Computed values

With r²SCAN+rVV10, we obtain for tetragonal YAl$_3$S$_6$ in P4/ncc, no. 130 a calculated E$_{gap}$ of 3.23 eV.